At the optB88-vdW level, Ba2SrLa3Ca6 (I4mm) (remark: doubtful: it relaxed to a cell whose proportions differ from the given one's by over 8%) shows a volume of 41.3 Å³/atom.
At the HSE06 level, Co4AgRuAl4 (P2/m) (remark: doubtful) shows a volume of 13.8 Å³/atom.